First-principles data

Compound	Symmetry	Theory	Result
Zr2Co3Ge	P6_3/mmc, No. 194	DFT (r2SCAN)	states at the Fermi level per eV per atom of its element (Zr 4d) 0.60; states at the Fermi level per eV per atom of its element (Co 3d) 0.85; states at the Fermi level per eV per atom of its element (Ge 4s) 0.017; states at the Fermi level per eV per atom of its element (Ge 4p) 0.29
SrRhPdBi2	P21/m	r2SCAN+rVV10	states at the Fermi level per eV per atom of its element (Sr 4d) 0.40; states at the Fermi level per eV per atom of its element (Rh 4d) 0.75; states at the Fermi level per eV per atom of its element (Pd 4d) 0.33; states at the Fermi level per eV per atom of its element (Bi 6s) 0.066; states at the Fermi level per eV per atom of its element (Bi 6p) 0.53